Computed values

monoclinic hafnium oxide, substitutional aluminum on the hafnium site complexed with substitutional aluminum on the hafnium site, charge -1, spin 1/2, about C1 symmetry, nucleus: Hf with 7 O at 2.09 to 2.24 Å, 3.38 Å from the atom with the most spin; PBEsol on HSE06 geometries (remark: this charge is never the stable one; the isotropic part lacks core polarization); Hf-177 isotropic HFCC: -5.48 MHz; ¹⁷⁷Hf anisotropic hyperfine parameter b (A∥ = a + 2b): -0.24 MHz